We ran RPBE ΔSCF on r2SCAN+rVV10 geometries on a Mo atom (in C6H6Mo; bonded to 6 C, and to O and 3 Mo of the surface) of reacted Mo(C6H6)2 (split into C6H6Mo (on Mo and O) and C6H6 (with no bond to the surface)) on Mo(110), with half a layer of O in threefold hollows (2×1) (coverage 0.89 per nm²) (remark: its lab check passed, but had no case like this; other products may be lower; less sure for a transition metal in a compound) and found that its Mo 3d5/2 BE (vs. E$_F$, one-point calibration to experiment) is 227.56 eV and its Mo 3d5/2 binding energy shift relative to the substrate peak is -0.33 eV.